Simulation summary

an unsupported 6-cation-layer slab model of the rutile (P42/mnm) GeO2 (110) surface (unpassivated slab, 2×1 in-plane supercell, 1 Hf in place of Ge per 36 Å², dopants in the outermost cation plane) was studied in one-shot HSE06 on r2SCAN+rVV10 orbitals and geometries (remark: the same calculation in r2SCAN+rVV10 missed its lab check), where its segregation energy from the film's middle (negative if favorable) equals -0.232 eV per Hf.